{"formula": "ordered Sn₀.₂₅Ge₀.₇₅O₂", "sg": "No. 71", "xc": "HSE06@PBE", "calculated band gap [eV]": 3.00}